Simulation summary

| Crystal | Space group | Case | Method | Remark | Result |
|---|---|---|---|---|---|
| trigonal Hg<sub>2</sub>Cd<sub>4</sub>S<sub>3</sub>Se<sub>3</sub> | P3m1 | (0001) plane strained biaxially by +0.8% | PET-MAD-S 1.6 (machine-learned potential) | - | strain energy per atom 0.932 meV/atom; direction-averaged in-plane stress σ<sub>ip</sub> (positive for tension) 0.683 GPa |
| tetragonal CuInSiTe<sub>4</sub> | I-4 | - | mTASK | - | hole conductivity effective mass (directional harmonic mean) 0.363 m0 |
| rhombohedral Mn<sub>2</sub>NiMoO<sub>6</sub> | R3 | at 6 GPa | DFT (PBEsol) | doubtful | net magnetization 0.59 μB/atom |
| rhombohedral CdSbP | R3m | - | TASK | - | computed energy band gap 0.00 eV |
| monoclinic Sc<sub>2</sub>C<sub>2</sub>N<sub>4</sub>O | C2/c | - | DFT (PBEsol) | - | volume per atom 10.0 Å3/atom |
| C10H2Cl2O2S2 | C2/c | - | vdW-DF3-opt2 | - | computed energy band gap 0.87 eV |
| tetragonal AgCuSn | I4/mmm | - | PBEsol+D3(BJ) | - | ΔH<sub>f</sub> 0.00 eV/atom |
| trigonal ordered Si<sub>0.5</sub>Ge<sub>0.5</sub> | P-3m1 | - | r²SCAN-L | - | volume per atom 21.3 Å3/atom |